Calculated properties

With r2SCAN, we obtain for CaAgAu$_{2}$Zn$_{4}$ (R-3m) an imaginary part of the interband dielectric function at 3 eV of 6.6 and an imaginary part of the interband dielectric function at 5 eV of 5.0.
With r2SCAN, we obtain for Ba$_{3}$Mg$_{8}$Zn$_{3}$ (Immm) an imaginary part of the interband dielectric function at 3 eV of 7.1 and an imaginary part of the interband dielectric function at 5 eV of 2.5.
Calculations on Ca$_{2}$Pd$_{5}$Sn (I4mm) with r2SCAN yield an imaginary part of the interband dielectric function at 3 eV of 12 and an imaginary part of the interband dielectric function at 5 eV of 5.9.
With r²SCAN+rVV10, we obtain for LaEu2SnN (P4/mmm) an imaginary part of the interband dielectric function at 3 eV of 13 and an imaginary part of the interband dielectric function at 5 eV of 7.9.